DFT results

optB88-vdW//rev-vdW-DF2 run on surface reaction TiBr_ad → Ti_ad + Br_ad on the Al termination of γ-TiAl(110) (remark: this method puts whole depositions too far uphill) finished: ΔrE for separately adsorbed species = 0.87 eV
optB88-vdW//rev-vdW-DF2 run on elementary step CH2CHCCH2* + O* → CH2CCHCH* + OH* on Ru(10-15) (remark: not checked against measurements) finished: ΔrE for separately adsorbed species = 0.03 eV
rev-vdW-DF2//r2SCAN+rVV10 run on F-covered amorphous Al2O3 (7.2 F atoms/nm²), ligand transfer F* + Si(CH3)4 → CH3* + SiF(CH3)3, which hands CH3 to a top Al atom (originally bonded to 2 O and 2 F), cell area 1.11 nm² (remark: not checked against measurements; one patch of a glass that a learned potential made; the product has a lower form; the surface is metastable, as it has a lower form) finished: E_rxn, isolated reactants to isolated products = 0.47 eV, energy to desorb the gaseous product = 0.54 eV
rev-vdW-DF2 run on CH3C(O)CHCCHC(ads) → CH2C(O)CHCCHC(ads) + H(ads) on the Ir(111) surface (remark: not checked against measurements) finished: ΔrE for separately adsorbed species = -0.15 eV